{"formula": "MgCd2HgTe4", "sg": "Cm", "case": "-1.2% uniaxial strain parallel to [001]", "xc": "HSE06+D3(BJ)", "computed lowest direct band-gap energy E_dir [eV]": 1.483}
{"formula": "ScGa2AlO6", "sg": "Cm", "xc": "hybrid DFT (HSE06)", "computed lowest direct band-gap energy E_dir [eV]": 4.479}
{"formula": "MgGeNP", "sg": "P3m1", "xc": "HSE06@PBE", "computed lowest direct band-gap energy E_dir [eV]": 2.759}
{"formula": "GaP (gallium phosphide)", "xc": "GW (G₀W₀@PBE)", "computed lowest direct band-gap energy E_dir [eV]": 2.778, "measured": "smallest direct gap 2.77 eV (E0 transition)"}
{"formula": "rhombohedral perovskite cesium germanium chloride", "case": "-0.75% (0001) biaxial strain", "xc": "GW (G₀W₀@LDA)", "computed lowest direct band-gap energy E_dir [eV]": 3.632}
{"formula": "Ge2As2Te5", "sg": "P-3m1", "case": "+1.2% (0001) biaxial strain", "xc": "r²SCAN+rVV10", "computed lowest direct band-gap energy E_dir [eV]": 0.410}
{"formula": "HfTi3O8", "sg": "Cmmm", "case": "-1.5% (100) biaxial strain", "xc": "DFT-PBEsol", "computed lowest direct band-gap energy E_dir [eV]": 2.148}
{"formula": "ZnGePSb", "sg": "I212121", "case": "on the lattice of ZnSnPSb", "xc": "hybrid DFT (HSE06)", "computed lowest direct band-gap energy E_dir [eV]": 0.259}